We ran HSE on AgHfSi2 (P4/nmm, No. 129) (constrained to the HfCuSi2 lattice) (remark: doubtful: the k-mesh, or the interpolation on it, may be too coarse) and found that its DOS within ~0.2 eV of EF is 0.351 states/eV per atom.

We ran r²SCAN on MoRh (P4/mmm, No. 123) (ε_biax = -2.4% in the (001) plane, all other strains zero) and found that its DOS within ~0.2 eV of EF is 0.481 states/eV per atom, its avg. Fermi velocity vF is 7.933 10⁵ m/s, its total energy per atom referenced to zero strain is 37.01 meV atom⁻¹ and its average in-plane stress (σxx + σyy)/2 (tensile > 0) is -18.02 GPa.